DFT-r2SCAN run on AgAlSeS in Cc finished: elastic constant C46 = -1.8 GPa
r2SCAN+U run on ZnCrSiO5 in P-1, #2 finished: elastic constant C45 = 15.5 GPa, elastic constant C46 = 15.1 GPa, elastic constant C56 = 8.7 GPa
r2SCAN+U run on BaAgNiF6 in C2 finished: elastic constant C46 = -7.5 GPa
DFT-r2SCAN run on BaLa2Au6 in P6/mmm, #191 finished: elastic constant C11 = 123 GPa, elastic constant C12 = 105 GPa, elastic constant C13 = 44.8 GPa, elastic constant C33 = 74.5 GPa, elastic constant C44 = 17.1 GPa
DFT-r2SCAN run on LaAuZnAs2 in P3m1, #156 (remark: elastically unstable) finished: elastic constant C11 = 130 GPa, elastic constant C12 = 44.5 GPa, elastic constant C13 = 31.8 GPa, elastic constant C33 = 120 GPa, elastic constant C44 = -11.4 GPa, elastic constant C14 = 0.9 GPa
r2SCAN+rVV10 run on 1T-ZrS2 finished: elastic constant C11 = 143 GPa, elastic constant C12 = 28.5 GPa, elastic constant C13 = 8.7 GPa, elastic constant C33 = 37.2 GPa, elastic constant C44 = 9.8 GPa, elastic constant C14 = -2.9 GPa
DFT-r2SCAN run on La5AlSi2O13 in Pm, #6 finished: elastic constant C46 = -0.6 GPa
DFT-r2SCAN run on Y4Zn2S in C2/m, #12 finished: elastic constant C46 = 7.2 GPa
DFT-r2SCAN run on BiF4 in I41/amd, #141 finished: elastic constant C11 = 169 GPa, elastic constant C12 = 49.0 GPa, elastic constant C13 = 39.1 GPa, elastic constant C33 = 38.7 GPa, elastic constant C44 = 16.7 GPa, elastic constant C66 = 16.3 GPa
DFT-r2SCAN run on TiTa3W4 in Immm, #71 finished: elastic constant C11 = 351 GPa, elastic constant C12 = 200 GPa, elastic constant C13 = 178 GPa, elastic constant C22 = 335 GPa, elastic constant C23 = 183 GPa, elastic constant C33 = 335 GPa
r2SCAN+U run on Al19CrO30 in P1, #1 finished: elastic constant C11 = 493 GPa, elastic constant C12 = 138 GPa, elastic constant C13 = 148 GPa, elastic constant C22 = 479 GPa, elastic constant C23 = 126 GPa, elastic constant C33 = 502 GPa
r2SCAN+rVV10 run on C14H10N4O6Zn in P-1, #2 finished: elastic constant C45 = -2.4 GPa, elastic constant C46 = -2.6 GPa, elastic constant C56 = 4.0 GPa
DFT-r2SCAN run on LaMn2B2 in I4/mmm, #139 finished: elastic constant C11 = 213 GPa, elastic constant C12 = 89.1 GPa, elastic constant C13 = 73.8 GPa, elastic constant C33 = 158 GPa, elastic constant C44 = 50.9 GPa, elastic constant C66 = 97.4 GPa
DFT-r2SCAN run on Y2(SO4)3 in C2/c, #15 finished: elastic constant C46 = -4.9 GPa
DFT-r2SCAN run on Li2In2SiS6 in Cc, #9 finished: elastic constant C44 = 17.2 GPa, elastic constant C55 = 20.7 GPa, elastic constant C66 = 19.8 GPa, elastic constant C15 = -5.0 GPa, elastic constant C25 = -0.8 GPa, elastic constant C35 = -3.2 GPa
DFT-r2SCAN run on LiSr2ReN4 in P21/m, #11 finished: elastic constant C46 = -6.3 GPa
DFT-r2SCAN run on Sr2PdAg3 in Pmm2, #25 finished: elastic constant C11 = 47.5 GPa, elastic constant C12 = 28.5 GPa, elastic constant C13 = 29.5 GPa, elastic constant C22 = 88.8 GPa, elastic constant C23 = 59.8 GPa, elastic constant C33 = 86.9 GPa
DFT-r2SCAN run on Na2C2O4 in P21/c finished: elastic constant C46 = 1.0 GPa
DFT-r2SCAN run on Pd7B3 in P63mc finished: elastic constant C11 = 280 GPa, elastic constant C12 = 145 GPa, elastic constant C13 = 147 GPa, elastic constant C33 = 256 GPa, elastic constant C44 = 45.6 GPa
DFT-r2SCAN run on YNi2Sn in P63/mmc finished: elastic constant C11 = 211 GPa, elastic constant C12 = 95.6 GPa, elastic constant C13 = 65.3 GPa, elastic constant C33 = 133 GPa, elastic constant C44 = 53.3 GPa
r2SCAN+U run on Na3Co(CO3)(PO4) in P21, #4 finished: elastic constant C11 = 112 GPa, elastic constant C12 = 28.3 GPa, elastic constant C13 = 50.9 GPa, elastic constant C22 = 119 GPa, elastic constant C23 = 60.2 GPa, elastic constant C33 = 154 GPa
r2SCAN+rVV10 run on C22H16N2O2 in P-1, #2 finished: elastic constant C24 = -1.5 GPa, elastic constant C25 = -0.8 GPa, elastic constant C26 = 15.6 GPa, elastic constant C34 = -3.6 GPa, elastic constant C35 = 14.9 GPa, elastic constant C36 = -1.0 GPa
DFT-r2SCAN run on KMgH3 in Pm-3m finished: elastic constant C11 = 72.5 GPa, elastic constant C12 = 20.0 GPa, elastic constant C44 = 42.3 GPa
DFT-r2SCAN run on V4BC2 in Cmcm, #63 finished: elastic constant C11 = 497 GPa, elastic constant C12 = 177 GPa, elastic constant C13 = 147 GPa, elastic constant C22 = 426 GPa, elastic constant C23 = 208 GPa, elastic constant C33 = 482 GPa